Simulation summary

crystal & case & functional & remark & result \\
\hline
Al(CH$_{3}$)ClI adsorbed on an aluminum-terminated γ-TiAl(110) slab & - & r2SCAN+rVV10//rev-vdW-DF2 & the same calculation in rev-vdW-DF2 missed its lab check; some starts fell apart, so it may be short-lived; the slab's lower magnetic state isn't used & E$_{ad}$ (negative = bound) -1.95 eV; ΔE$_{form}$, energy zero set by solid Al and CH$_{4}$, HCl, HI and H$_{2}$ gases -3.38 eV \\
the aqueous cleavage of the Si-C bond of SiF-CH2 at a corner of the cage Si4(CH2)6, whose other corners bear H (a cluster model of SiC) by HF2⁻ & 3 further explicit waters, etchant at 1 mol/L, associative path & r2SCAN-D4/SMD//B3LYP-D4 & this method missed its lab check & Gibbs energy of activation at 25 °C taken as the largest increase from the reactants or any preceding minimum 149.6 kJ mol⁻¹; lg(k/s⁻¹) per bond from Eyring theory at 25 °C and c(etchant) = 1 mol/L -13.4 \\
the aqueous cleavage of the Si-Ge bond of SiH2(OH)-Ge(SiH3)3 (a cluster model of SiGe) by OH⁻ & 3 further explicit waters, etchant at 1 mol/L, direct path with no adduct & LC-ωPBE-D3(BJ)/SMD//B3LYP-D4 & this method missed its lab check; ωB97M-V's barriers for Ge and SiGe are far above those from measured etch rates & Gibbs energy of activation at 25 °C taken as the largest increase from the reactants or any preceding minimum 65.5 kJ mol⁻¹; lg(k/s⁻¹) per bond from Eyring theory at 25 °C and c(etchant) = 1 mol/L 1.3 \\
reaction cyclo[C(CH3)CH2CH2CHCH]* → MeCpH* + H* on Al/Sc-terminated Al3Sc(111) & MeCpH: 1-methylcyclopentadiene & rev-vdW-DF2 & not checked against measurements & reaction energy relative to isolated adsorbed species, without coadsorbate interactions -0.12 eV \\
dissociative electron attachment to gas-phase InH(OH$_{2}$) producing InH⁻ and H$_{2}$O & - & B2GP-PLYP-D3(BJ)//ωB97X-D3(BJ) & not checked against measurements & E$_{th}$ (thermochemical, 0 K) 0.02 eV \\
deprotonation of [Ga(C$_{6}$H$_{5}$O$_{2}$)(H$_{2}$O)$_{4}$]²⁺ in water to give [Ga(C$_{6}$H$_{4}$O$_{2}$)(H$_{2}$O)$_{4}$]⁺ and H⁺ & ligand, in any protonation state: catecholate & LC-ωPBE-D3(BJ)/SMD//B3LYP-D4 with no outer waters and a literature proton hydration energy & the same calculation in ωB97M-V/SMD missed its lab check; the method's mean absolute error on like measurements is 4.1 log units & −log₁₀ K$_{a}$ (T = 25 °C) -2.9 \\
gaseous WF5(OtBu) & - & PBE0-D3(BJ) & - & permanent electric dipole moment 6.00 D; orbital energy of the HOMO -9.86 eV; calculated HOMO-LUMO energy gap 6.46 eV; zero-point energy (ZPE) 362.9 kJ mol⁻¹; standard molar entropy S°_m(298 K) 501 J/(mol K); wavenumber of the strongest IR-active mode in the harmonic approximation 680 1/cm \\
gold cluster (n = 2) on a bare TaN(100) substrate in the distorted cubic phase & most stable configuration found, no reaction with the surface & RPBE & the same calculation in r2SCAN+rVV10 missed its lab check; a soft, vacancy-free slab, unlike the real crystal & energy released per atom when isolated adatoms aggregate into the cluster (positive if exothermic) 0.04 eV; E_(N−1) + E$_{1}$ − E$_{N}$ (adsorbed clusters and isolated adatom) 0.09 eV; E/atom above the bulk metal 0.07 eV; cluster binding energy per atom with respect to atoms in vacuum (> 0 if bound) 2.38 eV \\
Si(001)-2×1 with H termination outside the reaction site and one Sn substituted for the first atom's dimer partner & reaction Cl* + H* → HCl(g) (recombinative desorption) at neighbouring atoms of two dimers in one row (Si-Cl and Si-H), 2.36 nm² surface cell & HSE06-D3(BJ)//r2SCAN+rVV10 & not checked against measurements & reaction energy to the separated products 3.15 eV \\
beta-Ga$_{2}$O$_{3}$ & Cr atom occupying a Ga lattice site, Ga site surrounded by 6 O atoms averaging 2.00 Å away, m$_{tot}$(q = +2) = 1 μB, m$_{tot}$(q = +1) = 2 μB, q = +2 not in its ground-state configuration & DD-r2SCAN & may be a broken-symmetry spin state; such values missed their lab check & vertical emission energy for recombination of a conduction band electron with the defect in charge state +2 3.21 eV \\
gaseous GeH(OH)2 & name: hydridodihydroxogermanium & ωB97X-D3(BJ) & - & Hirshfeld charge of the germanium atom 0.39 e; Hirshfeld partial charge on the terminal hydrogen bound to the central germanium -0.04 e; minimum Hirshfeld charge of any OH ligand -0.18 e; maximum Hirshfeld charge among the hydroxo ligands -0.16 e; Hirshfeld atomic spin population of germanium 0.66; Hirshfeld spin density on the terminal H of the central Ge atom 0.13 \\
gaseous IrCl(PF3) & name: chloro(trifluorophosphine)iridium & PBE0-D3(BJ)//ωB97X-D3(BJ) & not checked against measurements; not a one-electron transition, so may not be a spectrum's first strong band & ionization energy without geometry relaxation 9.66 eV \\
reaction Ru(acac)2(CO)2* → Ru(CH3C(O)CHC(CH2)O)(acac)(CO)2* + H* on Ru(0001) precovered with 1.9 acac per nm² & 1.59 nm² cell, acac: acetylacetonate & harmonic transition-state theory on rev-vdW-DF2 & this method missed its lab check on clean surfaces' barriers; may be too fast, as any rise to the separated fragments isn't counted & log10(k$_{f}$/s⁻¹) at 200 °C 11.3; log10(k$_{f}$/s⁻¹) at 300 °C 11.6; log10(k$_{f}$/s⁻¹) at 400 °C 11.7 \\
one F atom replacing one O atom in amorphous In-Ga-Zn oxide (In:Ga:Zn atomic ratio 1:3:2) & oxygen position formerly bound to gallium (1.89 Å) and zinc (1.99, 1.99, 2.00 Å), electron chemical potential at the CBM, atomic references ½F$_{2}$ and ½O$_{2}$ & DD-PBE0 & a learned potential made the glass; not checked against measurements; one site in one model & E^f (q = +1) -0.05 eV \\
pair of neutral Mn and W atoms in vacuum & head-on approach along the lowest potential curve found, at the stated c.m. energy & scalar-relativistic MP2 & not checked against measurements & distance of closest approach at 300 eV 0.835 Å; distance of closest approach at 1000 eV 0.633 Å; distance of closest approach at 3000 eV 0.4583 Å \\
amorphous In-Ga oxide (In:Ga = 1:5) & Ga atom (neighbours O at 1.83, 1.86, 2.02 and 2.10 Å; nearest metal Ga at 2.97 Å; 3.67 Å from the defect) at an O vacancy (charge +1; the missing O was bonded to 3 Ga; nearest metals Ga at 1.8 Å, Ga at 1.8 Å, Ga at 2.0 Å, Ga at 3.3 Å and Ga at 3.5 Å) & LAK on r2SCAN geometries & a learned potential made the glass; this form is never the stable one in HSE06 & integrated s spin density within the atom's PAW sphere 0.009 electrons; p spin population ρ$_{p}$ inside the atom's PAW sphere 0.007 electrons; d contribution to the atomic spin moment inside the PAW sphere 0.001 electrons \\
β-Si$_{3}$N$_{4}$ & defect pair of a N vacancy and a C atom occupying a N lattice site, charge -1, spin 1/2, on the N site with 3 Si at a mean 1.73 Å and the N site with 3 Si at a mean 1.74 Å, about Cs symmetry, nucleus: Si with 2 N at 1.77 Å and 1 C at 1.78 Å, 3.0 Å from the atom with the most spin & PBEsol on HSE06 geometries & - & Voronoi spin population of the atom 0.124 electrons \\
CF4 adsorbed on bare amorphous InGaZnO4 & coverage 0.86 per nm², intact & r2SCAN+rVV10 & one small patch, and a learned potential made the glass & shortest nonbonded F···Zn distance between adsorbate F and surface Zn 2.78 Å; maximum change in C–F bond length upon adsorption 0.016 Å \\
H/Si(001)-(2×1) with rebonded SB-type steps & reaction GeH4(g) + H* → GeH3* + H2(g) (exchange with a surface group; the molecule's Ge atom gives one of its own H atoms to the leaving group, and takes the surface's) at a surface Si atom that is rebonded to a step, 4.73 nm² surface cell & transition-state theory on r2SCAN+rVV10 & not checked against measurements & lg(r/s⁻¹) per free surface site, gas → TS, 1 Torr, 400 °C -8.7; lg(r/s⁻¹) per free surface site, gas → TS, 1 Torr, 600 °C -5.4; lg(r/s⁻¹) per free surface site, gas → TS, 1 Torr, 800 °C -3.4; lg(r/s⁻¹) per free surface site, gas → TS, 1 Torr, 1000 °C -1.9; log10 k (s⁻¹) for barrier crossing from the adsorbed state, 400 °C -1.2 \\
B occupying a Si site at the coincidence-site-lattice Σ5 (310)[001] symmetric tilt boundary in fluorite CoSi$_{2}$ & solute swapped for a Si atom 2.5 Å from the plane of the boundary, one per 0.89 nm² of boundary area & r2SCAN & not checked against measurements & E$_{seg}$ relative to a substitutional site in bulk CoSi$_{2}$ (negative if bound) -0.77 eV \\
planar-constrained hexagonal h-GaN with 33.3% of the cations replaced by Mg and 16.7% by Ta & unstressed, disorder represented by a single Ga$_{24}$Mg$_{16}$Ta$_{8}$N$_{48}$ quasirandom cell & r2SCAN+rVV10 & not checked against measurements & E − E$_{wz}$ 109.9 meV per formula unit \\
Lu-substituted ZnO (P63mc, Zn-site dopant fraction 6.25%, dopant concentration 2.6×10²¹ cm⁻³) & neutral dopants in a periodic supercell, undoped r2SCAN lattice parameters, without SOC & r2SCAN & not checked against measurements & E$_{F}$ − E$_{CBM}$ 1.740 eV \\
gas-phase dissociative ionization e⁻ + SiMeBr2 → SiBr2⁺ + CH3 + 2 e⁻ & - & PBE0-D3(BJ)//ωB97X-D3(BJ) & not checked against measurements & E$_{th}$ (thermochemical, 0 K) 11.28 eV \\
splitting of HCOOH* into co-products HCO* and OH* on the (211) face of rhodium & - & RPBE//rev-vdW-DF2 & - & activation energy (E$_{a}$) relative to the adsorbed reactant state 0.89 eV; transition-state energy referenced to the vapour-phase reactant 0.51 eV \\